Calculated properties

TiNiZnIn (space group F-43m) / WC / bulk elastic modulus: 143 GPa
Y2Ta2C3 (space group C2/m), (001) slab, 16.3 Å film / r2SCAN+D3(BJ) / calculated band gap Eg: 0.00 eV
HfTi2C (space group Cmmm), (100) slab, 6.9 Å film / r²SCAN / calculated band gap Eg: 0.00 eV
Sr2MgPd3Ge4 (space group P-4m2), neutral Ge vacancy (site 1 of 3), 30-atom cell, from the pure elements / HSE (remark: doubtful: it includes the strain energy of another functional's geometry) / E_form: 1.01 eV
In5AlP6 (space group Pmm2), neutral Al-on-In antisite (site 3 of 3), 24-atom cell / GGA-PBEsol / calculated widest gap in the density of states around EF: 0.910 eV / calculated HOMO-LUMO gap: 0.910 eV
LuScGe2 (space group Pm) / GGA-PBEsol / electronic density of states near the Fermi level (within about 0.4 eV): 0.479 states/eV per atom / GH: 61.54 GPa / Young's modulus (Voigt–Reuss–Hill average): 152.0 GPa / mixing energy relative to ScGe and LuGe in the Cmcm structure: 8.405 meV/atom / polycrystalline Poisson's ratio ν (Hill average): 0.235 / longitudinal sound speed in the polycrystalline material: 4.781 km s⁻¹
Ni3ZnAl2 (space group P4/mmm), (110) slab, 4.1 Å film / r2SCAN+rVV10 / specific surface energy: 2.03 J/m2
Au2Cu3Al2 (space group C2/m), (001) slab, 12.6 Å film / r²SCAN / specific surface energy: 1.23 J/m2